First-principles data

MgPd6In (114) surface (I4mm) | DFT-r2SCAN | adsorption energy of whole H2S in r2SCAN: -0.71 eV
trirutile Bi2MgO6, spin-unpolarized | DFT-r2SCAN | density: 7.81 g/cm³ | cohesive energy: 3.98 eV/atom
InTaSe2 (P-6m2), (0001) surface | DFT-r2SCAN (remark: on the In side of (0001), next to In) | barrier to splitting adsorbed H2O in r2SCAN: 1.37 eV | barrier to splitting gaseous H2O in r2SCAN: 1.24 eV | energy of H2O's fragments side by side in r2SCAN: 0.41 eV | transition-state energy for splitting H2O in r2SCAN: 1.241 eV
ZrNiIr (Imma), neutral Ni vacancy | DFT-r2SCAN | change of the net moment by a vacancy: 0.00 μB
perovskite CaRhO3 (100) surface (Pnma), slab: large | DFT-r2SCAN | adsorption energy of H by r2SCAN: -1.877 eV
Hg27AsS26 (F-43m) | HSEsol | energy of formation: -0.23 eV/atom
YSc3O6 (Ibca) | DFT-HSE06 | theoretical band gap: 5.77 eV
Ca2TiPt7P3 (I-4m2) | DFT-r2SCAN | volume: 16.8 Å³/atom
LiRh2Sb (Fm-3m) | DFT-r2SCAN | volume: 14.4 Å³/atom
haydeeite (Cu3Mg(OH)6Cl2) | r2SCAN+U+rVV10 | shear modulus: 29 GPa | Young's modulus: 74 GPa
Ca5Ge2As6 (Pbam), (100) surface | DFT-r2SCAN | ionization energy: 3.10 eV
In3Te2 (R-3m), Si_i | r2SCAN+rVV10 | binding energy of one added Si atom: -1.67 eV | volume that one added Si atom takes up: 28.9 Å³ | change of the cell's net moment with one Si atom added: 0.00 μB